Formula & Symmetry & Functional & Result \\
\hline
C6H17Ag2N3O5S2 & P21 & r²SCAN+rVV10 & per-atom electron population of the occupied Ag(4d) states 9.9; silver 4d band centre (filled states only, valence band top at zero) -3.19 eV; per-atom electron population of the occupied C(2p) states 2.4; carbon 2p band centre (filled states only, valence band top at zero) -6.52 eV; per-atom electron population of the occupied O(2p) states 4.8; oxygen 2p band centre (filled states only, valence band top at zero) -4.42 eV \\
Ba$_8$IrAg$_2$ & C2/m & r²SCAN+rVV10 & per-atom electron population of the occupied Ba(5p) states 6.0; occupied Ba 5p band centre relative to E$_F$ -14.41 eV; per-atom electron population of the occupied Ir(5d) states 8.8; occupied Ir 5d band centre relative to E$_F$ -2.16 eV; per-atom electron population of the occupied Ag(4d) states 9.9; occupied Ag 4d band centre relative to E$_F$ -4.94 eV \\
NiTeO$_4$ & Imma & r²SCAN+U & abs(m$_{spin}$) on Ni (SOC) 1.69 μ_B \\
oP10-CrB$_4$ & - & r2SCAN & imaginary part of the interband dielectric function at 0.5 eV 46; imaginary part of the interband dielectric function at 0.75 eV 23; imaginary part of the interband dielectric function at 1 eV 15; imaginary part of the interband dielectric function at 1.25 eV 13; imaginary part of the interband dielectric function at 1.5 eV 16; imaginary part of the interband dielectric function at 2 eV 17 \\
Cs$_3$Na$_2$CuAs$_2$ & P6$_3$/mmc & HSE06 & calculated band gap E$_g$ 1.02 eV \\
K$_2$Ca$_2$(SO$_4$)$_3$ & P2$_1$3 & r²SCAN + spin-orbit coupling & SOC-corrected r2SCAN band gap 6.11 eV \\
CsPu$_2$Br$_5$ & Immm & r²SCAN+rVV10 & E_above_hull 0.0 meV/atom; cohesive energy 3.84 eV per atom; volumetric mass density 6.31 g/cm³; formation enthalpy with spin-orbit coupling -1.806 eV per atom \\
V6FeRu & Cmmm & r2SCAN & formation energy -0.19 eV per atom \\